Calculated properties

Q: What does r2SCAN give for hexagonal MgGa4Al (P-6m2)?
A: The nearest-neighbour Ga–Ga distance is 2.59 Å, the shortest Ga–Al distance is 2.81 Å and the shortest Mg–Ga distance is 2.83 Å.

Q: What does r2SCAN give for hexagonal Y3Mg3RhAl2 (P-62m)?
A: The C_abs/V of a small sphere in water (400–700 nm) is 23 μm²/μm³ and the C_abs/V of a small sphere in water (700–1350 nm) is 5.9 μm²/μm³.

Q: What does r2SCAN give for tetragonal La2Au3Zn4Al (P-4m2)?
A: The magnitude of the Al quadrupole coupling constant is 7.62 MHz and the highest zero-field quadrupole resonance frequency of the Al nuclei is 2.29 MHz.

Q: What does HSE06 give for LaIrPO (P4/nmm)?
A: The calculated energy gap is 0.00 eV.

Q: What does r2SCAN give for orthorhombic TaMoB2 (Amm2)?
A: The lightness in the CIE L*a*b* color space is 77, the a* coordinate in CIELAB color space is 0.00, the b* value is 6 and the chroma C* is 6.

Q: What does HSE06 give for rhombohedral Pb2SeBr2 (R-3m)?
A: The calculated energy gap is 2.00 eV.

Q: What does r2SCAN+U+rVV10 give for monoclinic NaCrBr4 (C2/m)?
A: The effective electron mass in the b direction is 0.82 m₀ and the electron effective mass along a is 3.7 m₀.

Q: What does r2SCAN give for monoclinic MnCmOTe2 (C2/m)?
A: The calculated energy gap is 0.00 eV.